DFT results

Crystal; Space group; Method; Result; experimental value
YSc2ZrN4; R3m; DFT (r2SCAN); "density 5.50 g/cm³; energy above competing phases 38 meV/atom; cohesive energy 6.69 eV/atom; states at Fermi level 0.15 per eV per atom"; -
Hf6TlBi; Fm-3m; DFT (r2SCAN); "density 13.99 g/cm³; cohesive energy 5.34 eV/atom; states at Fermi level 0.763 per eV per atom"; -
ordered LiSb0.5As0.5; P21/c; DFT (r2SCAN); "density 4.16 g/cm³; energy above competing phases 61 meV/atom; cohesive energy 2.64 eV/atom"; -
Ir3Te4; C2/m; r²SCAN+rVV10; "density 11.43 g/cm³; cohesive energy 4.88 eV/atom; states at Fermi level 0.274 per eV per atom"; -
TlTa2S4; R-3m; r²SCAN+rVV10; "density 7.92 g/cm³; energy above competing phases 55 meV/atom; cohesive energy 5.57 eV/atom; states at Fermi level 0.51 per eV per atom"; -
ZrH; P4/nmm; DFT (r2SCAN); "density 5.79 g/cm³; cohesive energy 4.41 eV/atom; states at Fermi level 0.556 per eV per atom"; -
CuTiS2; P63mc; r²SCAN+rVV10; "density 4.49 g/cm³; energy above competing phases 78 meV/atom; cohesive energy 4.93 eV/atom; states at Fermi level 0.53 per eV per atom"; -
CaRhHgH; P-6m2; DFT (r2SCAN); "density 8.40 g/cm³; energy above competing phases 52 meV/atom; cohesive energy 3.06 eV/atom; states at Fermi level 0.33 per eV per atom"; -
CsBaBi; Pnma; r²SCAN+rVV10; "density 5.38 g/cm³; energy above competing phases -40 meV/atom; cohesive energy 2.78 eV/atom"; -
CsTl3I4; Cmmm; r²SCAN+rVV10; "density 5.72 g/cm³; energy above competing phases 43 meV/atom; cohesive energy 2.66 eV/atom"; -
CuP4S3I; P-1; r²SCAN+rVV10; "density 3.04 g/cm³; energy above competing phases 14 meV/atom; cohesive energy 3.43 eV/atom"; -
RbHgScSe3; Cmcm; DFT (r2SCAN); "density 5.53 g/cm³; cohesive energy 3.42 eV/atom"; -
Mg2Ti4C3O3; P-3m1; DFT (PBEsol); "density 4.60 g/cm³; states at Fermi level 0.17 per eV per atom"; -
1T-NbS2; -; DFT (r2SCAN); "density 4.27 g/cm³; energy above competing phases 43 meV/atom; cohesive energy 5.28 eV/atom; states at Fermi level 0.67 per eV per atom"; NbS2 (phase not stated): density 4.4 g/cm³, cohesive energy 5.68 eV per atom
PdZr2S4; Pm; vdW-DF3-opt2; "density 4.82 g/cm³; energy above competing phases 8 meV/atom"; -
Y2S3; Pnma; DFT (r2SCAN); "density 4.21 g/cm³; cohesive energy 5.81 eV/atom"; "Y2S3 (P21/m): cohesive energy 5.91 eV per atom (heats of formation); Y2S3 (monoclinic, P21/m): density 3.87 g/cm³ (theoretical density)"
AlB2-type TaB2; P6/mmm; DFT (r2SCAN); "density 12.30 g/cm³; cohesive energy 7.46 eV/atom; states at Fermi level 0.31 per eV per atom"; density 12.6 g/cm³ (AlB2 type, X-ray), cohesive energy 502.9 kcal/mol (derived from formation enthalpy at 298 K)
BrCl; Cmcm; vdW-DF2; density 3.02 g/cm³; -
LiSc3Zn8; Pmmm; r²SCAN+rVV10; "density 5.57 g/cm³; energy above competing phases 34 meV/atom; cohesive energy 2.63 eV/atom; states at Fermi level 0.46 per eV per atom"; -
Li3PS4; I-43m; DFT (r2SCAN); "density 2.09 g/cm³; energy above competing phases 64 meV/atom; cohesive energy 3.49 eV/atom"; -
BaAu2Sb2; P4/nmm; DFT (r2SCAN); "density 9.57 g/cm³; energy above competing phases -4 meV/atom; cohesive energy 3.46 eV/atom; states at Fermi level 0.43 per eV per atom"; -
BaPtZn2; Cmcm; DFT (r2SCAN); "density 8.23 g/cm³; energy above competing phases -2 meV/atom; cohesive energy 3.27 eV/atom; states at Fermi level 0.43 per eV per atom"; -
K3PdAs; Cmcm; r²SCAN+rVV10; "density 2.99 g/cm³; energy above competing phases 63 meV/atom; cohesive energy 2.38 eV/atom; states at Fermi level 0.26 per eV per atom"; -
Cs2SnO2; P212121; r²SCAN+rVV10; "density 5.17 g/cm³; energy above competing phases -11 meV/atom; cohesive energy 3.72 eV/atom"; -